r2SCAN + harmonic transition-state theory run on an O vacancy near the interface of SiO2 on the polar faces of Al0.25Ga0.75N, 1.4 Å into the amorphous SiO2 from interface 1, the metal face, (0001), of Al0.25Ga0.75N against SiO2, total charge +1, reaction: H in the O vacancy → the vacancy + H on a nearby anion (remark: one path at one site in one model; only H's modes are counted; no tunnelling; not checked against measurements) finished: kf,H/kf,D at 125 °C = 2.3, kf,H/kf,D at 400 °C = 1.7